First-principles data

compound & space group & theory & result \\
\hline
CaCdF4 & P4/mmm & DFT-r2SCAN & ρ 4.78 g/cm^3; energy above the lowest-energy combination of other phases 2 meV per atom \\
CrK$_{3}$Te$_{3}$ & P6$_{3}$/mcm & DFT-r2SCAN & E$_{f}$ -0.88 eV atom⁻¹ \\